Simulation summary

We ran MACE-MPA-0 (machine-learned potential) on Zn2SnSiAs4 [I-42m] (remark: without LO-TO splitting) and found that its top optical phonon is 366 cm⁻¹.

We ran PBEsol on HfPtCuZn [F-43m] (with the lattice vectors of TaPtCuZn) (remark: without LO-TO splitting) and found that its top optical phonon is 186 cm⁻¹.

When CaCd2La [Fm-3m] is calculated with PET-OMAD-S (machine-learned potential) (remark: without LO-TO splitting), the top optical phonon is 152 cm⁻¹.

When Zn2Cd3Se2Te3 [Imm2] (pressurized to 2 GPa) is calculated with r2SCAN (remark: without LO-TO splitting), the top optical phonon is 205 cm⁻¹.